DFT results

Compound  Space group  Case  Theory  Remark  Substitution energy E_sub [eV]
Ta6Ga5  P6_3/mmc  Cd_Ga (next to 8 Ta), site fraction 1/20  PET-OMAD-S (machine-learned potential)  -  1.56
nevskite (BiSe)  P-3m1  Ta_Bi (site 1 of 3), site fraction 1/18  LDA  doubtful: it includes the strain energy of another functional's geometry  0.92
Pb3S2Se  P4/mmm  Sn substituting for Pb (next to 5 S and 1 Se), 1 in 12  LDA  doubtful: it includes the strain energy of another functional's geometry  0.33
WMo3SSe7  Pm  Fe_Mo (site 1 of 3), site fraction 1/12  r²SCAN  doubtful: it includes the strain energy of another functional's geometry  2.89